Calculated properties

## low-density a-InGaZnO4 (ρ = 5.53 g/cm³), Zn atom (bonded to 4 O; 3.29 Å from the defect) at interstitial H (charge +1; as a hydroxyl; nearest metals Ga at 2.3 Å, In at 2.8 Å, In at 2.9 Å, In at 3.2 Å and In at 3.3 Å)
r2SCAN meta-GGA results
remark: such values missed their lab check; a learned potential made the glass
QCC C_Q for Zn-67: -22.9 MHz
EFG asymmetry parameter η: 0.85

## amorphous SiO2 with 4.1 OH per 100 Å² of surface, reaction O-H* + ZrCl4 → O-ZrCl3* + HCl, 1.45 nm² periodic slab model
optB88-vdW//r2SCAN+rVV10 results
remark: r2SCAN+rVV10 missed its lab check on barriers; one patch of a glass that a learned potential made; the slab has a lower form
activation barrier from the adsorbed state: 0.60 eV
E_TS relative to the separated reactants: -0.68 eV